formula; space group; system; method; remark; result
HfZrC₂; P6̄m2; (112̄0) surface, 10.0 Å slab; LDA; -; work function 3.75 eV
3R-MoSe₂; -; 2D sheet, 2L; SCAN; doubtful; electron affinity 4.12 eV
Hf6ZrTiC2N6; Pm; neutral C-on-N antisite (site 1 of 6), 32-atom cell, from the pure elements; PET-OMat-S (machine-learned potential); -; formation energy 1.48 eV
Nb₅Se₄; I4/m; neutral Nb_Se defect, supercell of 27 atoms; optB88-vdW; -; density of states within about 0.4 eV of the Fermi level 0.555 states/eV per atom
Li3Ga2; R-3m; neutral Ga-on-Li antisite (next to 7 Ga and 7 Li), 35-atom cell, Ga-rich; r²SCAN; doubtful: it includes the strain energy of another functional's geometry; formation energy 0.19 eV
Ba₂TiNbO₆; P4/mmm; neutral V_Ba defect, 30-atom cell, chemical potentials of the pure elements; PBE; -; formation energy 3.52 eV
GeSSe; -; neutral V_S defect in a sheet, supercell of 36 atoms; LDA; -; computed gap between filled and empty levels 0.000 eV
PtPd2NiSi4; Pm; neutral Si vacancy (site 3 of 4), 32-atom cell; r²SCAN; -; density of states within about 0.4 eV of the Fermi level 0.253 states/eV per atom
Sn₂SSe; Pmc2₁; 2D sheet, 2L; PBE; doubtful; ionization potential 4.56 eV
Ga₂AlN₂As; P3m1; Sn_Al defect, substituted fraction x = 1/4; PBEsol; -; substitution energy 3.13 eV
W₅S₆Se₄; Cm; 2D sheet, 1 monolayer; LDA; -; ionization potential 5.85 eV
coesite (SiO₂); C2/c; Al_Si defect (site 2 of 2), substituted fraction x = 1/8; PBE; -; "net spin moment of the cell 1 μB; largest spin moment on one atom 0.180 μB"
B2 ScCd; -; (110) surface, 9.9 Å slab; PBE; -; work function 3.83 eV
L10 IrV; -; -; PBEsol; -; "density of states within about 0.2 eV of the Fermi level 1.071 states/eV per atom; mean Fermi velocity 4.544 10⁵ m/s"
Ta₂O₅; Pmmn; (010) surface, 19.7 Å slab; PBEsol; doubtful: it includes the strain energy of another functional's geometry; surface energy 0.86 J/m²
Pb₃SnI₈; P2/m; -; PBE+D3(BJ); -; mean spacing of the layers 7.053 Å